DFT results

Formula; Symmetry; Case; Method; CBM depth below vacuum [eV]
ZnLiNaSe2; C2/m, monoclinic; (110) surface plane, 15.2 Å slab; optPBE-vdW; 3.52